Crystal	Symmetry	experimental value	Method	Shear modulus of elasticity [GPa]	Modulus of elasticity in tension [GPa]	Poisson coefficient	Mass density [g/cm³]	Bulk modulus (K) [GPa]	Universal anisotropy index A^U
Ta2W3	P4/mmm	Ta0.4W0.6 (alloy, Im-3m): Young's modulus = 290 GPa (polycrystal, powder metallurgy, read from smoothed curve)	r2SCAN meta-GGA	99.6	266	0.34	18.3	271	0.10
Ca2AlSn2	C2/m	-	r2SCAN meta-GGA	17.6	46.6	0.32	4.19	44.0	2.1
C2H8NCl	P2_1/m	-	r2SCAN+rVV10	8.1	20.6	0.28	1.32	14.8	0.49
Sb2Si3O9	P6_3/m	-	r2SCAN+rVV10	43.2	101	0.17	4.18	49.4	0.69